Compound  Space group  System  Theory  Result
Ba2OTe  No. 129  -3% biaxial strain in the (001) plane  GAM  m_e* 0.39 m0
A15 V3Au  -  -  PBEsol  DOS near E_F (about ±0.2 eV) 1.747 states/eV per atom